First-principles data

r2SCAN predicts that Hf₅Ru₈Pt₁₅B₄ in P-6m2 (remark: the magnetic order is undecided) has a largest atomic moment of 0.28 μB, a magnetisation of 0.00 T, a size of the spin polarisation at Fermi level of 0.00 % and a lead of parallel spins over the best other order of -3 meV per magnetic atom.